First-principles data

With r2SCAN, we obtain for the Ru<sub>7</sub>Ba<sub>2</sub>O<sub>18</sub>(001) surface in P-1 (O-terminated, with Ba beneath, from the bulk band edges) a conduction band minimum below the vacuum level of 4.4 eV.

With HSE06, we obtain for antisite O on the N sublattice (O<sub>N</sub>) in Sr<sub>3</sub>P<sub>6</sub>O<sub>6</sub>N<sub>8</sub> in P-3 (6g site at (0.03, 0.33, 0.39)) a (+/-) transition level above the valence band of 3.55 eV and a (+/-) transition level below the conduction band of 2.46 eV.

Calculations on P on Si's site in chalcopyrite ZnSiP2 in I-42d with r2SCAN with HSE06 band edges yield a ZPL energy for hole capture by the 0 charge state of 1.72 eV, an E<sub>rel</sub> (h⁺ capture at q = 0) of 0.22 eV, a mean phonon energy of the q → q + 1 hole-capture transition with q = 0 of 38 meV, a lower bound on the electron–phonon coupling strength (Huang–Rhys S) for hole capture at defect charge 0 of 5.9, a classical hole capture barrier (q = 0) of 2.53 eV and a vertical emission energy for radiative hole capture by the 0 state of 1.50 eV.

Calculations on B-site Be (Be<sub>B</sub>) in Al<sub>7</sub>BN<sub>8</sub> in Cm with DD-RSH-CAM (remark: further charges may be stable) yield a zero-phonon line for electron capture in charge state 0 of 4.43 eV, a reorganization energy for electron capture by the q = 0 defect of 1.19 eV, an average phonon energy for electron capture in charge state 0 of 72 meV, a lower limit of the Huang-Rhys parameter for electron capture at q = 0 of 16.6, a classical barrier for electron capture by multiphonon emission at a center of charge 0 of 2.21 eV and a luminescence peak if a centre of charge 0 captures an electron radiatively of 3.24 eV.

Calculations on a statistically disordered mixed crystal of Ga<sub>0.378</sub>In<sub>0.622</sub>Sb in F-43m with HSE06 yield a calculated SOC-corrected band gap of 0.23 eV and a calculated band gap bowing parameter of 0.43 eV.

Calculations on a Se vacancy (Vac<sub>Se</sub>) in VAg<sub>3</sub>Se<sub>3</sub>S in R3m (at the chemical potential limit most favorable to the defect) with r2SCAN+rVV10 with HSE06 band edges (remark: further charges may be stable) yield a defect formation energy of the 0 charge state for E<sub>F</sub> at the valence band edge of 1.51 eV.

With HSE06, we obtain for the vacancy-vacancy pair (V<sub>F</sub>–V<sub>F</sub>) in calcium difluoride in Fm-3m a spin magnetic moment in the +2 charge state of 0 μB, a spin magnetic moment in the +1 charge state of 1 μB, a spin magnetic moment in the 0 charge state of 0 μB and a spin magnetic moment in the -1 charge state of 1 μB.

With r2SCAN with HSE06 band edges, we obtain for Si-site As (As<sub>Si</sub>) in benitoite-type BaSi<sub>4</sub>O<sub>9</sub> (6k site at (0.45, 0.03, 0.25), growth conditions most favorable to the defect) a ΔH<sub>f</sub> (E<sub>F</sub> = E<sub>VBM</sub> + E<sub>g</sub>/2) of 1.73 eV.